DFT results

With DD-r2SCANH, we obtain for a neutral O monovacancy (VO) (site 2 of 8) in Mg$_{4}$CdZn$_{3}$O$_{8}$ [#156] (48-atom simulation cell) a theoretical max. energy gap near E$_{F}$ of 3.470 eV and a theoretical ε(lowest unoccupied) − ε(highest occupied) of 3.470 eV.

With DD-RSH-CAM, we obtain for a neutral Pt vacancy in Zr3Pt4Sb4 [I-42m] (33-atom cell) a theoretical max. energy gap near E$_{F}$ of 0.865 eV and a theoretical ε(lowest unoccupied) − ε(highest occupied) of 0.865 eV.

With r2SCAN0, we obtain for a Cr atom occupying a vanadium lattice site (Cr$_{V}$) in CaV$_{2}$O$_{6}$ [#12] (1 of 6 replaced) (remark: doubtful) a theoretical max. energy gap near E$_{F}$ of 4.428 eV.

Calculations on AgSbS [#62] with r2SCAN meta-GGA yield a theoretical max. energy gap near E$_{F}$ of 0.355 eV and a theoretical ε(lowest unoccupied) − ε(highest occupied) of 0.355 eV.

With HSE06 hybrid DFT, we obtain for a neutral I monovacancy (VI) (1-fold site) in K$_{2}$MnI$_{5}$ [#107] (32-atom simulation cell) a theoretical max. energy gap near E$_{F}$ of 1.848 eV, a net spin magnetization integrated over the cell of 17 μB and a largest single-site spin moment (m$_{max}$) of 4.371 μB.

Calculations on a Nb atom occupying a Cd lattice site (NbCd) in zinc-blende CdTe (6.25% Nb-doped) with r2SCAN meta-GGA (remark: doubtful: the moment doesn't fit the electron count, so bands are partly filled on this k-mesh) yield a theoretical max. energy gap near E$_{F}$ of 0.643 eV and a theoretical ε(lowest unoccupied) − ε(highest occupied) of 0.000 eV. Measurements on undoped CdTe (F-43m) find a band gap of 1.47 eV (300 K).

Calculations on a Zn atom occupying a Cd lattice site (ZnCd) in Ag$_{2}$CdGeS$_{4}$ [#33] (1 of 4 replaced) with revPBE0 yield a theoretical max. energy gap near E$_{F}$ of 2.840 eV and a theoretical ε(lowest unoccupied) − ε(highest occupied) of 2.840 eV. In experiments on undoped Ag2CdGeS4 (orthorhombic, Pna2_1, Pna21), the band gap is 2.32 eV.

With HSE06 hybrid DFT, we obtain for a neutral Xe interstitial in RbBeI3 [C2/m] (30-atom cell) a theoretical max. energy gap near E$_{F}$ of 4.742 eV and a theoretical ε(lowest unoccupied) − ε(highest occupied) of 4.742 eV.